First-principles data

Crystal  System  Functional  Remark  Ionisation energy (mean of both faces) [eV]  Electron affinity (mean of both faces) [eV]  Theoretical band gap (counting any surface states) [eV]
unsupported (010) nanosheet comprising 6 cationic layers of orthorhombic Pca21-HfO₂  polar axis along c, each face with 1 × (2 N substituted for 3 O) per 26 Å² surface cell  HSE06 on r²SCAN+rVV10 geometries  not checked against measurements; the k-mesh can miss a band edge  7.18  3.00  4.2